DFT results

compound & case & method & remark & change in ionisation energy from the bare film (from the bulk band edge, mean of both faces) [eV] \\
\hline
freestanding HfO$_2$ membrane with (111) faces and 5 cation layers, derived from the centrosymmetric Pbcn polymorph & indexed on a 4.9 × 5.7 × 5.2 Å cell, with 4 H2O taken up on each face per 48 Å² cell & r2SCAN+rVV10 & not checked against measurements; the bare film is only metastable; some molecules are loosely bound and turn easily; sensitive to the arrangement of H & -0.78 \\